Computed values

| Formula | Space group | Case | Method | Remark | Result |
|---|---|---|---|---|---|
| gas-phase reaction Y(allyl)3 → Y(allyl)2 + allyl | - | - | r²SCAN-D4//PBE0-D3(BJ) | not checked against measurements | bond-breaking enthalpy at 298 K 291.6 kJ mol⁻¹ |
| O3 on trimethylsilylated α-cristobalite SiO2(101) (2.4 OSiMe3 and 2.4 OH per nm²) | - | molecular adsorption, coverage 0.61 nm⁻² | r²SCAN+rVV10 | one of several forms of this termination; at best metastable, as a reacted form is lower in r2SCAN+rVV10 | adsorption-induced deformation energy of the surface 0.04 eV; adsorbate deformation energy 0.00 eV; adsorbate-slab interaction energy, excluding deformation energies -0.45 eV; nonlocal vdW term of the adsorption energy -0.20 eV; ΔZPE of adsorption 0.03 eV; maximum adsorbate vibrational wavenumber (harmonic approximation) 1237 cm⁻¹ |
| amorphous Si4O5N2 | - | one HCl molecule, at one cell's lowest site, centred 3.14 Å from the nearest atom of the undisturbed glass, closest contact H to O 1.89 Å | r²SCAN on r²SCAN+rVV10 geometries | not checked against measurements; a learned potential made the glass; for the intact gas, which may also react with the glass | incorporation energy E_inc (free-gas reference, negative means bound) -0.20 eV |
| aqueous equilibrium [Ni(OH)3(H2O)3]⁻ ⇌ [Ni(OH)4]²⁻ + 2 H2O + H⁺ | - | - | PBE0-D3(BJ)/SMD//B3LYP-D4 with no outer waters and a literature proton hydration energy | the same calculation in ωB97M-V/SMD missed its lab check; the method's mean absolute error on like measurements is 4.1 log units | dissociation constant (pKa, 25 °C) 15.5 |
| pristine bixbyite In2O3(111) surface | - | ligand transfer O* + BF3 → O-BF2* + F*, which hands F to a top In atom (originally bonded to 5 O), periodic surface cell, 1.78 nm² in area | rev-vdW-DF2//r²SCAN+rVV10 | not checked against measurements; the ligand ends on another atom | reaction energy from the separated reactants to the product -1.39 eV |
| InGaZnO4 in the amorphous phase | - | Ga atom (bonded to 4 O; 3.35 Å from the defect) at an O vacancy holding two H (charge 0; as two H on metals; the missing O was bonded to 3 In and 1 Zn; nearest metals In at 1.8 Å, Zn at 2.0 Å, In at 2.2 Å, In at 2.6 Å and Ga at 3.5 Å) | HSE06 on r²SCAN geometries | such values missed their lab check; a learned potential made the glass; includes a lasting rearrangement of the glass; the sign means little, as η is near 1 | C_Q(⁷¹Ga) -10.1 MHz |
| free-standing ZrO2 slab (parent phase: tetragonal P42/nmc, orientation: (110), cation layers: 6) | - | indexed with a = 3.6 Å, b = 3.6 Å, c = 5.2 Å, coverage of 2 HCl per 26 Å² on each surface | one-shot HSE06 on r²SCAN+rVV10 orbitals and geometries | not checked against measurements; it may have no barrier to the lower form; only metastable | surface energy γ (mean of both faces, relative to the crystal and free HCl at 0 K) 0.10 J m⁻²; relative energy ΔE taking the bulk m-phase (P21/c) and isolated HCl at 0 K as zero 123.6 meV per cation; mean HCl uptake energy per molecule, relative to the adsorbate-free film (negative if downhill) -1.393 eV |
| alpha-Al2O3 | No. 167 | Au_{Al} defect, lowest formation energy configuration for each q | hybrid DFT (HSE06) | the supercell may bias an open shell's anisotropy; not checked against measurements | ε(-1/-2) − E_VBM at ΔV/V = -1.5% (hydrostatic) 4.200 eV; ε(-1/-2) − E_VBM at ΔV/V = +1.5% (hydrostatic) 4.058 eV; ε(-1/-2) − E_VBM at -2% biaxial (001) strain 4.294 eV; ε(-1/-2) − E_VBM at +2% biaxial (001) strain 3.765 eV; CTL (-1/-2) from the valence band edge at -1% strain, [100] uniaxial loading, most favourable orientation 4.186 eV; CTL (-1/-2) from the valence band edge at +1% strain, [100] uniaxial loading, most favourable orientation 4.096 eV |
| H-terminated Si0.5Ge0.5(001)-(2×1) apart from the reaction site | - | reaction SiH2Cl2(g) → SiH2Cl* + Cl* (dissociative adsorption) at the two atoms of one dimer (bare Si and bare Si), slab model with a 2.46 nm² lateral cell | transition-state theory on HSE06-D3(BJ)//r²SCAN+rVV10 | r2SCAN+rVV10 missed its lab check on barriers; one random arrangement of the alloy | log10 of the reaction rate per free site in s⁻¹ from the gas at 1 Torr and 400 °C 4.0; log10 of the reaction rate per free site in s⁻¹ from the gas at 1 Torr and 600 °C 3.5; log10 of the reaction rate per free site in s⁻¹ from the gas at 1 Torr and 800 °C 3.1; log10 of the reaction rate per free site in s⁻¹ from the gas at 1 Torr and 1000 °C 3.0; log10[k(400 °C)/s⁻¹], starting from the adsorbed state 10.9; log10[k(600 °C)/s⁻¹], starting from the adsorbed state 11.1 |
| Hf0.5Zr0.5O2 + 6.25 at.% Ti (cation basis), orthorhombic Pbca, antipolar | - | in-plane cell vectors of the polar phase's (111) plane scaled by -3% biaxial strain, own orientation of lowest energy, one special quasi-random Hf15Zr15Ti2O64 cell | r²SCAN+rVV10 | - | cell volume per cation 31.90 Å^3; mean in-plane stress (tensile positive) -12.5 GPa |
| bond scission of adsorbed CH2CNC that gives CHCNC* and H* on ruthenium (10-15) | - | - | harmonic transition-state theory on optB88-vdW//rev-vdW-DF2 | the same calculation in rev-vdW-DF2 missed its lab check on barriers | log10 kf(200 °C) in s⁻¹ 4.6; log10 kf(300 °C) in s⁻¹ 6.1; log10 kf(400 °C) in s⁻¹ 7.2; common logarithm of the rate constant of the back reaction in s⁻¹ per site, at 300 °C and unit coverages 5.7 |
| wurtzite BeO | P63mc | interstitial H, charge +1, atom: Be with 4 O at 1.59 to 1.72 Å and 3 Be at 2.16 Å, 1.8 Å from the defect | HSE06 ΔSCF on r²SCAN geometries | such values missed their lab check, which had only other elements | Be 1s core-level shift (CLS) referenced to the ideal bulk crystal 1.12 eV |
| amorphous indium gallium zinc oxide with an atomic ratio of In:Ga:Zn = 1:3:6 | - | O atom (bonded to 1 In, 1 Ga and 1 Zn; 3.31 Å from the defect) at an O vacancy (charge 0; the missing O was bonded to 1 Ga and 3 Zn; nearest metals Ga at 1.6 Å, Zn at 1.6 Å, Zn at 1.9 Å, Zn at 2.5 Å and Zn at 3.3 Å) | DFT (r2SCAN) | such values missed their lab check; a learned potential made the glass | C_Q(¹⁷O) 5.32 MHz; EFG asymmetry parameter η 0.30 |
| LiAg | I41/amd | r2SCAN structure | r²SCAN + spin-orbit coupling + Boltzmann transport with a constant relaxation time | the same calculation in r2SCAN missed its lab check on Hall coefficients for a constant mean free path; the lattice has imaginary phonons at 295 K in one or more functionals; the mean Hall coefficient's sign depends on the scattering that is assumed | weak-field ordinary Hall coefficient at 295 K with the magnetic field along the a axis 0.186 ×10⁻¹⁰ m³/C; low-field ordinary Hall coeff. (295 K, B ∥ c, n-type negative) 0.207 ×10⁻¹⁰ m³/C; directional mean of the ordinary Hall coefficient for ωcτ ≪ 1 at 295 K (RH < 0 for electrons) 0.193 ×10⁻¹⁰ m³/C |
| SiH2(NHtBu)2 adsorbed on Mo(110), with half a layer of O in threefold hollows (2×1) | - | molecular adsorption, coverage 0.55 nm⁻² | r²SCAN+rVV10 | at best metastable, as a reacted form is lower in r2SCAN+rVV10 | Q_Bader(adsorbate), net 0.18 e; ΔWF on adsorption -0.95 eV |
| gas-phase SF2Cl fragmenting into SF2 and atomic chlorine | - | - | CCSD(T)//ωB97X-D3(BJ) | not checked against measurements | bond strength (BDE, 0 K) 0.95 eV |
| gaseous ScCp3 | - | name: tris(cyclopentadienyl)scandium | B2GP-PLYP-D3(BJ)//ωB97X-D3(BJ) | not checked against measurements | vertical ionization energy 6.73 eV; AIE 6.60 eV; vertical electron affinity (VEA) 0.18 eV; adiabatic electron affinity 0.44 eV; negative-ion vertical detachment energy 0.45 eV |
| parallel bilayer of InSe in AbbA AbbA stacking | - | biaxial strain ε = +1%, site order: bottom to top, uppercase = anion | HSE06-D3(BJ) on r²SCAN+rVV10 geometries | not checked against measurements; sensitive to the layer spacing, which this method didn't relax | stacking energy relative to AbbA BccB 143.79 meV per unit cell |
| Pt5CdAs | No. 123 | geometry optimized at the r²SCAN level | hybrid DFT (HSE06) | - | (ρ₀λ)_a, constant mean free path 15.7 ×10⁻¹⁶ Ω m²; ρ₀λ product along c (constant mean free path approximation) 17.8 ×10⁻¹⁶ Ω m²; constant-mean-free-path ρλ (harmonic mean over the three principal axes) 16.3 ×10⁻¹⁶ Ω m² |
| gas-phase reaction HfCp2Cl2 + Si(OH)3(Si(OH)3) → Hf(Si(OH)3)Cp2Cl + SiCl(OH)3 | - | second reactant: a molecular model of an oxygen vacancy, which is an Si-Si bond; surface modeled: silica | ωB97M-V//ωB97X-D3(BJ) | not checked against measurements | ΔrH(298 K) 36.9 kJ mol⁻¹; Gibbs free energy change for the reaction at 100 °C and 1 bar 36.5 kJ mol⁻¹; Gibbs free energy change for the reaction at 200 °C and 1 bar 36.7 kJ mol⁻¹; Gibbs free energy change for the reaction at 300 °C and 1 bar 36.9 kJ mol⁻¹; Gibbs free energy change for the reaction at 400 °C and 1 bar 37.1 kJ mol⁻¹ |
| gaseous Ti(O)H2 | - | name: dihydridooxotitanium | ωB97M-V without VV10//ωB97X-D3(BJ) | - | μ 3.96 D |
| the aqueous cleavage of the Si-O bond of Si(OSiH3)3-OSiH3 (a cluster model of SiO2) by OH⁻ | - | 3 further explicit waters, etchant at 1 mol/L, associative path | ωB97M-V/C-PCM//B3LYP-D4 | this method missed its lab check; the change with temperature is unreliable | log10(k_Eyring/s⁻¹) per bond at 80 °C with 1 mol/L etchant 3.0 |
| Li adatom on a free-standing 1H-TaS2 monolayer with a V_S2 column vacancy (top and bottom S of the same column missing) | - | - | rev-vdW-DF2 | the same calculation in r2SCAN+rVV10 missed its lab check; a lower state that displaces an atom of the sheet isn't counted; a site away from the opening is lower | depth of the deepest binding site below the free-atom energy (positive if bound) 3.04 eV; energy at the most stable site relative to bulk Li -1.48 eV; most favorable site energy, adatom on the perfect sheet as reference 0.54 eV |
| thermal ALD of TiAl on Al-terminated γ-TiAl(110) from Ti(N(CH3)2)2Cl2, then AlH(CH3)2 | - | doses: 10 Pa for 2 s then 100 Pa for 10 s, with 5 s purges | a mean-field microkinetic model on optB88-vdW//rev-vdW-DF2 (worse than guessing on published processes) | this model missed its lab check; growth from the precursor alone may be false; the model has no sink for the precursor's carbon, so any that stays limits growth; some by-products' volatility is assumed; saturation is unsure, as dense layers rebuild the surface; no growth of TiAl, with solid TiN favoured; that may be false, as this functional puts deposition too far uphill; not yet steady | net Al loading per cycle at T = 100 °C 0.00 atoms/nm²; net Ti loading per cycle at T = 100 °C 0.0058 atoms/nm² |
| tetragonal (P42/nmc) Hf0.5Zr0.5O2 with Ba on 6.25% of the cation sites and compensating vacancies on 3.12% of the O sites | - | clamped to the polar phase's (111) plane at +2% biaxial strain, in its own lowest orientation, one quasi-random Hf15Zr15Ba2O62 cell | DFT (LDA) | the same calculation in r2SCAN+rVV10 missed its lab check; the tetragonal cell is distorted, and is tetragonal only on average | mean static k value at fixed strain 33.2; static ε^S33 in the film frame, fourfold axis at ~55° to the film normal 26.9; smallest eigenvalue of the static εr tensor at zero strain change 25.9; intermediate principal static κ at fixed strain 28.6; highest principal static relative permittivity at constant strain 45.2 |
| Cl-passivated Si(100)-2×1 with each dimer atom bonded to one Cl | - | reaction Si2H6 → SiH2(SiH3)* + H* (opening one of the surface's Si-Si bonds), 1.18 nm² of surface per supercell | ωB97M-V//r²SCAN+rVV10 | r2SCAN+rVV10 missed its lab check on barriers; a higher saddle may lie on the way; a lower, reacted state exists | barrier height measured from the adsorbed state 2.31 eV |
| amorphous In-Ga-O with In:Ga = 1:1 | - | Ga atom (bonded to 5 O; 3.06 Å from the defect) at an O vacancy holding one H (charge +1; as H on metal; the missing O was bonded to 3 In and 1 Ga; nearest metals Ga at 1.9 Å, In at 2.2 Å, In at 2.5 Å, In at 2.8 Å and In at 3.2 Å) | LAK on r²SCAN geometries | such values missed their lab check; a learned potential made the glass | C_Q(⁷¹Ga) 17.0 MHz |
| (411) twin boundary in rutile SnO2 | - | - | DFT (r2SCAN) | not checked against measurements; a lower structure may exist | GBE (grain boundary energy) 1.819 J m⁻²; ΔV/A 0.38 Å |
| monoclinic HfO2 | P21/c | P on Hf's site, net spin 0 μB at charge +1 and 1 μB at charge 0, in a metastable form at charge 0 | DFT (r2SCAN) | one charge is never the lowest (negative U); such energies were too low in their lab check | vertical absorption energy for exciting an electron from the defect at charge 0 to the conduction band 1.43 eV |
| Mg/Zr co-substituted wurtzite GaN with cation-site fractions of 8.33% Mg and 8.33% Zr | - | (0001) epitaxial film, +2% biaxial strain, alloy modeled by one Ga40Mg4Zr4N48 SQS | HSE06 on r²SCAN+rVV10 geometries | this method missed its lab check | calculated Eg (counting any defect levels) 2.90 eV |
| gas-phase dissociative electron attachment e⁻ + TaMe3 → TaMe2 + CH3⁻ | - | - | r²SCAN-D4//ωB97X-D3(BJ) | not checked against measurements; a ground state's spin is unsure | thermochemical reaction threshold ΔE(0 K) 3.12 eV |
| diffusion of the Si self-interstitial in bulk fluorite CoSi2 | - | - | DFT-PBEsol | not checked against measurements; the defect's lowest form includes an antisite, and might come apart | Em 2.78 eV |